According to r²SCAN, W on Al's site in MgAl2O4 spinel (Fd-3m) (remark: the spin is unsure) has a m$_{loc}$(W), q = +1, PAW-sphere projection of 1.70 μ_B, a m$_{loc}$(W), q = 0, PAW-sphere projection of 2.52 μ_B and a m$_{loc}$(W), q = -1, PAW-sphere projection of 1.69 μ_B.